DFT results

Au<sub>2</sub>Cu (Pnma, #62), (010) slab, slab thickness = 8.0 Å by vdW-DF3-opt1 (remark: doubtful: it includes the strain energy of another functional's geometry) -> E<sub>surf</sub> 1.37 J/m^2
AsB<sub>2</sub>InP<sub>2</sub> (P3m1, #156), (11-20) slab, slab thickness = 5.2 Å by PET-OMAD-S (machine-learned potential) -> E<sub>surf</sub> 0.69 J/m^2